{"formula": "bare, unpassivated (101) surface of the anatase polymorph of TiO2", "case": "surface Ti atom (bonded to 5 O, and to Cl of the adsorbate; 0.6 Å below the adsorbate-free surface's top heavy atom) beside reacted SiHCl3 (split into Cl2HSi (on O and Ti) and Cl (on Ti)), 0.86 nm⁻² coverage", "xc": "r²SCAN on r²SCAN+rVV10 geometries", "remark": "other products may be lower", "Bader charge of Ti (ground state) [e]": 2.29, "Bader charge of Ti (with the core hole, counting its charge) [e]": 2.06}